Simulation summary

With r²SCAN+rVV10, we obtain for triclinic (O2)Al2F8 (P-1) an E_f of -2.6 eV/atom.
Calculations on tetragonal Ni2GaAl3O8 (P4122) with r2SCAN yield a G of 111 GPa and a modulus of elasticity of 287 GPa.
Calculations on orthorhombic CuGe2N3 (Cmc21) with r2SCAN yield a cell volume per atom of 12 Å^3/atom.
Calculations on monoclinic SrCuMn2O5 (P2/c) with r²SCAN+U yield a volumetric mass density of 5.43 g/cc and an E_compound − E_competing phases of 40 meV/atom.
Calculations on trigonal Cu3Co4O7 (P3m1) with r²SCAN+U yield a G of 67 GPa and a modulus of elasticity of 178 GPa.
With LDA, we obtain for NaAl(CO3)2 (R-3) (compare: mixture) a LDA-calculated energy gap of 4.73 eV.
With G0W0@r²SCAN, before the exciton, we obtain for orthorhombic rubidium tetrafluoroborate (RbBF4) (Pnma) a computed G₀W₀ quasiparticle gap (excitonic effects neglected) of 13.45 eV.
Calculations on orthorhombic LaCoGeO5 (P212121) (NSP calculation) with r²SCAN+U+rVV10 yield a cell volume per atom of 11 Å^3/atom.